First-principles data

Rh3Pd3Zn3InGa2 (space group Cmm2) | DFT (LDA) (remark: doubtful: it includes the strain energy of another functional's geometry) | E_f -0.54 eV/atom
Li2MgZrSe4 (space group P2/m) | hybrid DFT (HSE06) | E_f -1.47 eV/atom
TiAlH6 (space group R-3) | DFT-PBEsol | E_f 0.06 eV/atom
Hf2ZrTi6CN2 (space group Cm) | DFT-PBEsol | E_f -0.90 eV/atom
SrSnBr6 (space group Fm-3m) | SevenNet-0 (machine-learned potential) | E_f -1.26 eV/atom
MoIr5Al4 (space group P4/mmm) | DFT (LDA) (remark: doubtful: it includes the strain energy of another functional's geometry) | E_f -0.78 eV/atom
Ir5Si (space group Cmmm) | vdW-DF-cx (remark: doubtful: it includes the strain energy of another functional's geometry) | E_f -0.10 eV/atom
AgCuIn2S2Te2 (space group C2) | DFT (LDA) | E_f -0.34 eV/atom
Hf3C2P (space group P-3m1) | RPA@r2SCAN | E_f -1.14 eV/atom
ScFeB2O6 (space group R-3) | DFT (r2SCAN) (remark: not the ground state) | E_f -2.69 eV/atom
La2AuCu (space group Pm) | hybrid DFT (HSE06) | E_f -0.50 eV/atom
zinc-blende BeSe (space group F-43m) | RPA@r2SCAN | E_f -1.04 eV/atom
Nb2RuAl3 (space group P6_3/mmc) | MACE-MPA-0 (machine-learned potential) | E_f -0.48 eV/atom
Na2BiInTe4 (space group P2/m) | DFT (LDA) (remark: doubtful: it includes the strain energy of another functional's geometry) | E_f -0.50 eV/atom
LaScN2 (space group R3m) | PET-MAD-S 1.6 (machine-learned potential) | E_f -1.77 eV/atom
Ba2Rh2Zn (space group Immm) | hybrid DFT (HSE06) (remark: doubtful: it includes the strain energy of another functional's geometry) | E_f -0.37 eV/atom
Ti5Pd (space group Cmmm) | MACE-MPA-0 (machine-learned potential) | E_f -0.19 eV/atom
Cd2La2CuAgP4 (space group Cm) | SCAN+rVV10 (remark: doubtful: it includes the strain energy of another functional's geometry) | E_f -0.81 eV/atom
Fe2P-type Pt2Ge (space group P-62m) | PET-OMat-S (machine-learned potential) | E_f -0.35 eV/atom
RbLuSe2 (space group R-3m) | vdW-DF | E_f -1.87 eV/atom
BPO4 (space group F-43m) | WC | E_f -2.14 eV/atom
Cs2MgIBr3 (space group Immm) | PET-OMAD-S (machine-learned potential) | E_f -1.71 eV/atom
GaPSiTe (space group P3m1) | PET-OMat-S+D3(BJ) (machine-learned potential) | E_f -0.10 eV/atom
Pb4ZnS4Te (space group Imm2) | r2SCAN+SOC (remark: doubtful: it includes the strain energy of another functional's geometry) | E_f -0.37 eV/atom